wurtzite ZnO, (0001) film at +1% biaxial strain by LDA (remark: the same calculation in r2SCAN+rVV10 missed its lab check) => electronic dielectric constant in the basal plane 5.08, ion-clamped dielectric constant parallel to c 5.08
thermal ALD of RuSi on Ru/Si-terminated CsCl-type RuSi(110) from RuCp2, then SiCl4, then H2, doses: 10 Pa for 2 s then 100 Pa for 10 s then 100 Pa for 10 s, with 5 s purges by a mean-field microkinetic model on RPBE//rev-vdW-DF2 (worse than guessing on published processes) (remark: this model missed its lab check; growth from the precursor alone may be false; the model has no sink for the precursor's carbon, so any that stays limits growth; no growth of RuSi; that may be false, as this functional puts deposition too far uphill) => net growth per cycle of ruthenium at a deposition temperature of 400 °C 0.00 atoms/nm², net growth per cycle of silicon at a deposition temperature of 400 °C 0.00 atoms/nm²